Computed values

## NaGaP in C2/m
r2SCAN results
aa component of the lattice thermal conductivity tensor at 300 K (BTE with r2SCAN force constants): 6.51 W/m·K
component of the lattice thermal conductivity tensor along b at 300 K (DFT-r2SCAN, BTE): 7.24 W/m·K
lattice contribution to the c-axis thermal conductivity at 300 K from Boltzmann transport theory at the r2SCAN level: 3.12 W/m·K
phonon mean free path at which the normalized cumulative κL reaches 0.5 (BTE with r2SCAN, T = 300 K): 36.8 nm
mean κ_lat at 300 K with no phonon–isotope scattering (r2SCAN phonon BTE): 5.57 W/m·K
Γ_4ph/Γ_total of heat-carrying phonons at 300 K (r2SCAN, BTE): 8.0 %

## ZnInSbTe in R3m
r²SCAN+rVV10 results
aa component of the lattice thermal conductivity tensor at 300 K (BTE with r2SCAN force constants): 7.04 W/m·K
component of the lattice thermal conductivity tensor along b at 300 K (DFT-r2SCAN, BTE): 7.04 W/m·K
lattice contribution to the c-axis thermal conductivity at 300 K from Boltzmann transport theory at the r2SCAN level: 7.76 W/m·K
phonon mean free path at which the normalized cumulative κL reaches 0.5 (BTE with r2SCAN, T = 300 K): 97.1 nm
mean κ_lat at 300 K with no phonon–isotope scattering (r2SCAN phonon BTE): 7.37 W/m·K
Γ_4ph/Γ_total of heat-carrying phonons at 300 K (r2SCAN, BTE): 18.3 %

## Li2SrGeTe4 in I-42m
r²SCAN+rVV10 results
aa component of the lattice thermal conductivity tensor at 300 K (BTE with r2SCAN force constants): 1.38 W/m·K
component of the lattice thermal conductivity tensor along b at 300 K (DFT-r2SCAN, BTE): 1.38 W/m·K
lattice contribution to the c-axis thermal conductivity at 300 K from Boltzmann transport theory at the r2SCAN level: 1.12 W/m·K
phonon mean free path at which the normalized cumulative κL reaches 0.5 (BTE with r2SCAN, T = 300 K): 15.3 nm
mean κ_lat at 300 K with no phonon–isotope scattering (r2SCAN phonon BTE): 1.32 W/m·K
Γ_4ph/Γ_total of heat-carrying phonons at 300 K (r2SCAN, BTE): 11.8 %

## Sr3Ga2P4 in C2/c
r2SCAN results
aa component of the lattice thermal conductivity tensor at 300 K (BTE with r2SCAN force constants): 2.38 W/m·K
component of the lattice thermal conductivity tensor along b at 300 K (DFT-r2SCAN, BTE): 2.47 W/m·K
lattice contribution to the c-axis thermal conductivity at 300 K from Boltzmann transport theory at the r2SCAN level: 2.18 W/m·K
phonon mean free path at which the normalized cumulative κL reaches 0.5 (BTE with r2SCAN, T = 300 K): 47.2 nm
mean κ_lat at 300 K with no phonon–isotope scattering (r2SCAN phonon BTE): 2.35 W/m·K
Γ_4ph/Γ_total of heat-carrying phonons at 300 K (r2SCAN, BTE): 9.7 %

## HfGeTe3 in Pnma
r²SCAN+rVV10 results
aa component of the lattice thermal conductivity tensor at 300 K (BTE with r2SCAN force constants): 0.50 W/m·K
component of the lattice thermal conductivity tensor along b at 300 K (DFT-r2SCAN, BTE): 3.58 W/m·K
lattice contribution to the c-axis thermal conductivity at 300 K from Boltzmann transport theory at the r2SCAN level: 0.43 W/m·K
phonon mean free path at which the normalized cumulative κL reaches 0.5 (BTE with r2SCAN, T = 300 K): 15.4 nm
mean κ_lat at 300 K with no phonon–isotope scattering (r2SCAN phonon BTE): 1.52 W/m·K
Γ_4ph/Γ_total of heat-carrying phonons at 300 K (r2SCAN, BTE): 9.1 %

## Ca5Si2N6 in C2/m
r2SCAN results
aa component of the lattice thermal conductivity tensor at 300 K (BTE with r2SCAN force constants): 2.23 W/m·K
component of the lattice thermal conductivity tensor along b at 300 K (DFT-r2SCAN, BTE): 1.63 W/m·K
lattice contribution to the c-axis thermal conductivity at 300 K from Boltzmann transport theory at the r2SCAN level: 1.86 W/m·K
phonon mean free path at which the normalized cumulative κL reaches 0.5 (BTE with r2SCAN, T = 300 K): 2.2 nm
mean κ_lat at 300 K with no phonon–isotope scattering (r2SCAN phonon BTE): 1.95 W/m·K
Γ_4ph/Γ_total of heat-carrying phonons at 300 K (r2SCAN, BTE): 11.1 %

## Sn2SiTe6 in C2/c
r²SCAN+rVV10 results
aa component of the lattice thermal conductivity tensor at 300 K (BTE with r2SCAN force constants): 0.63 W/m·K
component of the lattice thermal conductivity tensor along b at 300 K (DFT-r2SCAN, BTE): 0.45 W/m·K
lattice contribution to the c-axis thermal conductivity at 300 K from Boltzmann transport theory at the r2SCAN level: 0.40 W/m·K
phonon mean free path at which the normalized cumulative κL reaches 0.5 (BTE with r2SCAN, T = 300 K): 15.9 nm
mean κ_lat at 300 K with no phonon–isotope scattering (r2SCAN phonon BTE): 0.51 W/m·K
Γ_4ph/Γ_total of heat-carrying phonons at 300 K (r2SCAN, BTE): 14.0 %

## ZnGaAlO4 in Imma
r2SCAN results
aa component of the lattice thermal conductivity tensor at 300 K (BTE with r2SCAN force constants): 23.75 W/m·K
component of the lattice thermal conductivity tensor along b at 300 K (DFT-r2SCAN, BTE): 24.50 W/m·K
lattice contribution to the c-axis thermal conductivity at 300 K from Boltzmann transport theory at the r2SCAN level: 23.05 W/m·K
phonon mean free path at which the normalized cumulative κL reaches 0.5 (BTE with r2SCAN, T = 300 K): 129.8 nm
mean κ_lat at 300 K with no phonon–isotope scattering (r2SCAN phonon BTE): 24.24 W/m·K
Γ_4ph/Γ_total of heat-carrying phonons at 300 K (r2SCAN, BTE): 3.0 %

## Na2Zn2O3 in P43212
r2SCAN results
aa component of the lattice thermal conductivity tensor at 300 K (BTE with r2SCAN force constants): 3.71 W/m·K
component of the lattice thermal conductivity tensor along b at 300 K (DFT-r2SCAN, BTE): 3.71 W/m·K
lattice contribution to the c-axis thermal conductivity at 300 K from Boltzmann transport theory at the r2SCAN level: 3.56 W/m·K
phonon mean free path at which the normalized cumulative κL reaches 0.5 (BTE with r2SCAN, T = 300 K): 34.3 nm
mean κ_lat at 300 K with no phonon–isotope scattering (r2SCAN phonon BTE): 3.68 W/m·K
Γ_4ph/Γ_total of heat-carrying phonons at 300 K (r2SCAN, BTE): 9.6 %

## Mg2CdZnS4 in I-42m
r2SCAN results
aa component of the lattice thermal conductivity tensor at 300 K (BTE with r2SCAN force constants): 10.93 W/m·K
component of the lattice thermal conductivity tensor along b at 300 K (DFT-r2SCAN, BTE): 10.93 W/m·K
lattice contribution to the c-axis thermal conductivity at 300 K from Boltzmann transport theory at the r2SCAN level: 8.15 W/m·K
phonon mean free path at which the normalized cumulative κL reaches 0.5 (BTE with r2SCAN, T = 300 K): 135.1 nm
mean κ_lat at 300 K with no phonon–isotope scattering (r2SCAN phonon BTE): 10.29 W/m·K
Γ_4ph/Γ_total of heat-carrying phonons at 300 K (r2SCAN, BTE): 10.2 %

## Ca2CdAs2 in Cmc2_1
r2SCAN results
aa component of the lattice thermal conductivity tensor at 300 K (BTE with r2SCAN force constants): 2.50 W/m·K
component of the lattice thermal conductivity tensor along b at 300 K (DFT-r2SCAN, BTE): 1.51 W/m·K
lattice contribution to the c-axis thermal conductivity at 300 K from Boltzmann transport theory at the r2SCAN level: 1.71 W/m·K
phonon mean free path at which the normalized cumulative κL reaches 0.5 (BTE with r2SCAN, T = 300 K): 35.5 nm
mean κ_lat at 300 K with no phonon–isotope scattering (r2SCAN phonon BTE): 1.92 W/m·K
Γ_4ph/Γ_total of heat-carrying phonons at 300 K (r2SCAN, BTE): 5.0 %

## chalcopyrite CdSiAs2 in I-42d
r²SCAN+rVV10 results
aa component of the lattice thermal conductivity tensor at 300 K (BTE with r2SCAN force constants): 7.70 W/m·K
component of the lattice thermal conductivity tensor along b at 300 K (DFT-r2SCAN, BTE): 7.70 W/m·K
lattice contribution to the c-axis thermal conductivity at 300 K from Boltzmann transport theory at the r2SCAN level: 6.88 W/m·K
phonon mean free path at which the normalized cumulative κL reaches 0.5 (BTE with r2SCAN, T = 300 K): 198.7 nm
mean κ_lat at 300 K with no phonon–isotope scattering (r2SCAN phonon BTE): 7.53 W/m·K
4-phonon to total scattering rate ratio τ_4ph⁻¹/τ_tot⁻¹ for heat-carrying modes at 300 K (r2SCAN with dispersion correction): 15.4 %

## half-Heusler TiPdSn
r2SCAN results
aa component of the lattice thermal conductivity tensor at 300 K (BTE with r2SCAN force constants): 14.55 W/m·K
component of the lattice thermal conductivity tensor along b at 300 K (DFT-r2SCAN, BTE): 14.55 W/m·K
lattice contribution to the c-axis thermal conductivity at 300 K from Boltzmann transport theory at the r2SCAN level: 14.55 W/m·K
phonon mean free path at which the normalized cumulative κL reaches 0.5 (BTE with r2SCAN, T = 300 K): 95.0 nm
mean κ_lat at 300 K with no phonon–isotope scattering (r2SCAN phonon BTE): 15.19 W/m·K
Γ_4ph/Γ_total of heat-carrying phonons at 300 K (r2SCAN, BTE): 4.7 %

## Be2Ge2Sb3P in C2
r2SCAN results
aa component of the lattice thermal conductivity tensor at 300 K (BTE with r2SCAN force constants): 27.64 W/m·K
component of the lattice thermal conductivity tensor along b at 300 K (DFT-r2SCAN, BTE): 28.38 W/m·K
lattice contribution to the c-axis thermal conductivity at 300 K from Boltzmann transport theory at the r2SCAN level: 29.73 W/m·K
phonon mean free path at which the normalized cumulative κL reaches 0.5 (BTE with r2SCAN, T = 300 K): 364.0 nm
mean κ_lat at 300 K with no phonon–isotope scattering (r2SCAN phonon BTE): 29.75 W/m·K
Γ_4ph/Γ_total of heat-carrying phonons (r2SCAN, 300 K): 6.95 %

## TiSn2O4 in P4_2/mbc
r2SCAN results
aa component of the lattice thermal conductivity tensor at 300 K (BTE with r2SCAN force constants): 2.13 W/m·K
component of the lattice thermal conductivity tensor along b at 300 K (DFT-r2SCAN, BTE): 2.13 W/m·K
lattice contribution to the c-axis thermal conductivity at 300 K from Boltzmann transport theory at the r2SCAN level: 5.69 W/m·K
phonon mean free path at which the normalized cumulative κL reaches 0.5 (BTE with r2SCAN, T = 300 K): 24.1 nm
mean κ_lat at 300 K with no phonon–isotope scattering (r2SCAN phonon BTE): 3.35 W/m·K
Γ_4ph/Γ_total of heat-carrying phonons at 300 K (r2SCAN, BTE): 13.5 %

## ZrSnO4 in Cmmm
r2SCAN results
aa component of the lattice thermal conductivity tensor at 300 K (BTE with r2SCAN force constants): 24.23 W/m·K
component of the lattice thermal conductivity tensor along b at 300 K (DFT-r2SCAN, BTE): 25.89 W/m·K
lattice contribution to the c-axis thermal conductivity at 300 K from Boltzmann transport theory at the r2SCAN level: 39.19 W/m·K
phonon mean free path at which the normalized cumulative κL reaches 0.5 (BTE with r2SCAN, T = 300 K): 63.1 nm
mean κ_lat at 300 K with no phonon–isotope scattering (r2SCAN phonon BTE): 30.62 W/m·K
Γ_4ph/Γ_total of heat-carrying phonons at 300 K (r2SCAN, BTE): 4.0 %

## SrSn2P2 in R-3m
r2SCAN results
remark: without scattering by electrons
aa component of the lattice thermal conductivity tensor at 300 K (BTE with r2SCAN force constants): 7.66 W/m·K
component of the lattice thermal conductivity tensor along b at 300 K (DFT-r2SCAN, BTE): 7.66 W/m·K
lattice contribution to the c-axis thermal conductivity at 300 K from Boltzmann transport theory at the r2SCAN level: 3.71 W/m·K
mean κ_lat at 300 K with no phonon–isotope scattering (r2SCAN phonon BTE): 6.81 W/m·K
largest eigenvalue of κ_lat (r2SCAN, phonon BTE, T = 300 K): 7.66 W/m·K

## Mg2HgZnSe4 in I-42m
r²SCAN+rVV10 results
aa component of the lattice thermal conductivity tensor at 300 K (BTE with r2SCAN force constants): 2.49 W/m·K
component of the lattice thermal conductivity tensor along b at 300 K (DFT-r2SCAN, BTE): 2.49 W/m·K
lattice contribution to the c-axis thermal conductivity at 300 K from Boltzmann transport theory at the r2SCAN level: 2.04 W/m·K
phonon mean free path at which the normalized cumulative κL reaches 0.5 (BTE with r2SCAN, T = 300 K): 30.8 nm
mean κ_lat at 300 K with no phonon–isotope scattering (r2SCAN phonon BTE): 2.39 W/m·K
Γ_4ph/Γ_total of heat-carrying phonons at 300 K (r2SCAN, BTE): 25.9 %

## ordered Cd0.2Zn0.8Se in I-4m2
r²SCAN+rVV10 results
aa component of the lattice thermal conductivity tensor at 300 K (BTE with r2SCAN force constants): 8.13 W/m·K
component of the lattice thermal conductivity tensor along b at 300 K (DFT-r2SCAN, BTE): 8.13 W/m·K
lattice contribution to the c-axis thermal conductivity at 300 K from Boltzmann transport theory at the r2SCAN level: 5.03 W/m·K
phonon mean free path at which the normalized cumulative κL reaches 0.5 (BTE with r2SCAN, T = 300 K): 78.9 nm
mean κ_lat at 300 K with no phonon–isotope scattering (r2SCAN phonon BTE): 7.30 W/m·K
Γ_4ph/Γ_total of heat-carrying phonons at 300 K (r2SCAN, BTE): 19.6 %

## SbO(AsO4) in P2_12_12_1
r2SCAN results
aa component of the lattice thermal conductivity tensor at 300 K (BTE with r2SCAN force constants): 9.26 W/m·K
component of the lattice thermal conductivity tensor along b at 300 K (DFT-r2SCAN, BTE): 3.82 W/m·K
lattice contribution to the c-axis thermal conductivity at 300 K from Boltzmann transport theory at the r2SCAN level: 5.11 W/m·K
phonon mean free path at which the normalized cumulative κL reaches 0.5 (BTE with r2SCAN, T = 300 K): 55.6 nm
mean κ_lat at 300 K with no phonon–isotope scattering (r2SCAN phonon BTE): 6.09 W/m·K
Γ_4ph/Γ_total of heat-carrying phonons at 300 K (r2SCAN, BTE): 11.0 %

## PbTi2O6 in C2/m
r2SCAN results
aa component of the lattice thermal conductivity tensor at 300 K (BTE with r2SCAN force constants): 4.90 W/m·K
component of the lattice thermal conductivity tensor along b at 300 K (DFT-r2SCAN, BTE): 7.16 W/m·K
lattice contribution to the c-axis thermal conductivity at 300 K from Boltzmann transport theory at the r2SCAN level: 5.16 W/m·K
phonon mean free path at which the normalized cumulative κL reaches 0.5 (BTE with r2SCAN, T = 300 K): 21.9 nm
mean κ_lat at 300 K with no phonon–isotope scattering (r2SCAN phonon BTE): 5.72 W/m·K
Γ_4ph/Γ_total of heat-carrying phonons at 300 K (r2SCAN, BTE): 6.3 %

## KZnAs in P6_3/mmc
r²SCAN+rVV10 results
aa component of the lattice thermal conductivity tensor at 300 K (BTE with r2SCAN force constants): 5.77 W/m·K
component of the lattice thermal conductivity tensor along b at 300 K (DFT-r2SCAN, BTE): 5.77 W/m·K
lattice contribution to the c-axis thermal conductivity at 300 K from Boltzmann transport theory at the r2SCAN level: 1.62 W/m·K
phonon mean free path at which the normalized cumulative κL reaches 0.5 (BTE with r2SCAN, T = 300 K): 26.4 nm
mean κ_lat at 300 K with no phonon–isotope scattering (r2SCAN phonon BTE): 4.47 W/m·K
Γ_4ph/Γ_total of heat-carrying phonons at 300 K (r2SCAN, BTE): 15.2 %

## Mg2CdSe3 in Cc
r2SCAN results
aa component of the lattice thermal conductivity tensor at 300 K (BTE with r2SCAN force constants): 6.23 W/m·K
component of the lattice thermal conductivity tensor along b at 300 K (DFT-r2SCAN, BTE): 5.53 W/m·K
lattice contribution to the c-axis thermal conductivity at 300 K from Boltzmann transport theory at the r2SCAN level: 6.05 W/m·K
phonon mean free path at which the normalized cumulative κL reaches 0.5 (BTE with r2SCAN, T = 300 K): 140.7 nm
mean κ_lat at 300 K with no phonon–isotope scattering (r2SCAN phonon BTE): 6.02 W/m·K
Γ_4ph/Γ_total of heat-carrying phonons at 300 K (r2SCAN, BTE): 14.9 %

## Ga4SnSb2Te in I-42m
r²SCAN+rVV10 results
aa component of the lattice thermal conductivity tensor at 300 K (BTE with r2SCAN force constants): 14.80 W/m·K
component of the lattice thermal conductivity tensor along b at 300 K (DFT-r2SCAN, BTE): 14.80 W/m·K
lattice contribution to the c-axis thermal conductivity at 300 K from Boltzmann transport theory at the r2SCAN level: 13.29 W/m·K
phonon mean free path at which the normalized cumulative κL reaches 0.5 (BTE with r2SCAN, T = 300 K): 187.4 nm
mean κ_lat at 300 K with no phonon–isotope scattering (r2SCAN phonon BTE): 14.56 W/m·K
Γ_4ph/Γ_total of heat-carrying phonons at 300 K (r2SCAN, BTE): 12.6 %

## Mg2Zr5O12 in P-1
r2SCAN results
aa component of the lattice thermal conductivity tensor at 300 K (BTE with r2SCAN force constants): 2.50 W/m·K
component of the lattice thermal conductivity tensor along b at 300 K (DFT-r2SCAN, BTE): 2.71 W/m·K
lattice contribution to the c-axis thermal conductivity at 300 K from Boltzmann transport theory at the r2SCAN level: 2.58 W/m·K
phonon mean free path at which the normalized cumulative κL reaches 0.5 (BTE with r2SCAN, T = 300 K): 21.4 nm
mean κ_lat at 300 K with no phonon–isotope scattering (r2SCAN phonon BTE): 2.63 W/m·K
Γ_4ph/Γ_total of heat-carrying phonons at 300 K (r2SCAN, BTE): 11.0 %

## wurtzite-stannite Cu2MgSiSe4
r2SCAN results
aa component of the lattice thermal conductivity tensor at 300 K (BTE with r2SCAN force constants): 3.74 W/m·K
component of the lattice thermal conductivity tensor along b at 300 K (DFT-r2SCAN, BTE): 3.10 W/m·K
lattice contribution to the c-axis thermal conductivity at 300 K from Boltzmann transport theory at the r2SCAN level: 3.69 W/m·K
phonon mean free path at which the normalized cumulative κL reaches 0.5 (BTE with r2SCAN, T = 300 K): 133.4 nm
mean κ_lat at 300 K with no phonon–isotope scattering (r2SCAN phonon BTE): 3.56 W/m·K
Γ_4ph/Γ_total of heat-carrying phonons at 300 K (r2SCAN, BTE): 14.0 %

## BaCa2(AsO4)2 in R-3
r2SCAN results
aa component of the lattice thermal conductivity tensor at 300 K (BTE with r2SCAN force constants): 1.88 W/m·K
component of the lattice thermal conductivity tensor along b at 300 K (DFT-r2SCAN, BTE): 1.88 W/m·K
lattice contribution to the c-axis thermal conductivity at 300 K from Boltzmann transport theory at the r2SCAN level: 2.21 W/m·K
phonon mean free path at which the normalized cumulative κL reaches 0.5 (BTE with r2SCAN, T = 300 K): 6.9 nm
mean κ_lat at 300 K with no phonon–isotope scattering (r2SCAN phonon BTE): 2.00 W/m·K
Γ_4ph/Γ_total of heat-carrying phonons at 300 K (r2SCAN, BTE): 13.4 %

## MgIn2GeN4 in I-42m
r2SCAN results
aa component of the lattice thermal conductivity tensor at 300 K (BTE with r2SCAN force constants): 63.94 W/m·K
component of the lattice thermal conductivity tensor along b at 300 K (DFT-r2SCAN, BTE): 63.94 W/m·K
lattice contribution to the c-axis thermal conductivity at 300 K from Boltzmann transport theory at the r2SCAN level: 59.05 W/m·K
phonon mean free path at which the normalized cumulative κL reaches 0.5 (BTE with r2SCAN, T = 300 K): 290.4 nm
mean κ_lat at 300 K with no phonon–isotope scattering (r2SCAN phonon BTE): 64.76 W/m·K
Γ_4ph/Γ_total of heat-carrying phonons at 300 K (r2SCAN, BTE): 3.9 %

## Sr3Ge2O7 in I4/mmm
r²SCAN+rVV10 results
aa component of the lattice thermal conductivity tensor at 300 K (BTE with r2SCAN force constants): 9.99 W/m·K
component of the lattice thermal conductivity tensor along b at 300 K (DFT-r2SCAN, BTE): 9.99 W/m·K
lattice contribution to the c-axis thermal conductivity at 300 K from Boltzmann transport theory at the r2SCAN level: 5.64 W/m·K
phonon mean free path at which the normalized cumulative κL reaches 0.5 (BTE with r2SCAN, T = 300 K): 33.3 nm
mean κ_lat at 300 K with no phonon–isotope scattering (r2SCAN phonon BTE): 8.59 W/m·K
Γ_4ph/Γ_total of heat-carrying phonons at 300 K (r2SCAN, BTE): 5.0 %

## KInTe2 in I4/mcm
r²SCAN+rVV10 results
aa component of the lattice thermal conductivity tensor at 300 K (BTE with r2SCAN force constants): 1.10 W/m·K
component of the lattice thermal conductivity tensor along b at 300 K (DFT-r2SCAN, BTE): 1.10 W/m·K
lattice contribution to the c-axis thermal conductivity at 300 K from Boltzmann transport theory at the r2SCAN level: 3.10 W/m·K
phonon mean free path at which the normalized cumulative κL reaches 0.5 (BTE with r2SCAN, T = 300 K): 22.5 nm
mean κ_lat at 300 K with no phonon–isotope scattering (r2SCAN phonon BTE): 1.78 W/m·K
Γ_4ph/Γ_total of heat-carrying phonons at 300 K (r2SCAN, BTE): 13.0 %

## ordered Cd0.8Zn0.2Te in R3m
r²SCAN+rVV10 results
aa component of the lattice thermal conductivity tensor at 300 K (BTE with r2SCAN force constants): 3.72 W/m·K
component of the lattice thermal conductivity tensor along b at 300 K (DFT-r2SCAN, BTE): 3.72 W/m·K
lattice contribution to the c-axis thermal conductivity at 300 K from Boltzmann transport theory at the r2SCAN level: 3.54 W/m·K
phonon mean free path at which the normalized cumulative κL reaches 0.5 (BTE with r2SCAN, T = 300 K): 102.9 nm
mean κ_lat at 300 K with no phonon–isotope scattering (r2SCAN phonon BTE): 3.71 W/m·K
Γ_4ph/Γ_total of heat-carrying phonons at 300 K (r2SCAN, BTE): 28.5 %

## antifluorite Mg2Ge
r2SCAN results
aa component of the lattice thermal conductivity tensor at 300 K (BTE with r2SCAN force constants): 10.15 W/m·K
component of the lattice thermal conductivity tensor along b at 300 K (DFT-r2SCAN, BTE): 10.15 W/m·K
lattice contribution to the c-axis thermal conductivity at 300 K from Boltzmann transport theory at the r2SCAN level: 10.15 W/m·K
phonon mean free path at which the normalized cumulative κL reaches 0.5 (BTE with r2SCAN, T = 300 K): 14.6 nm
mean κ_lat at 300 K with no phonon–isotope scattering (r2SCAN phonon BTE): 10.86 W/m·K
Γ_4ph/Γ_total of heat-carrying phonons at 300 K (r2SCAN, BTE): 7.9 %
experiment: thermal conductivity = 6.6 W/(m K) (antifluorite, lattice part), thermal conductivity = 0.1 W/(cm K), or 10 W/(m K) (298 K, modulated Angström method)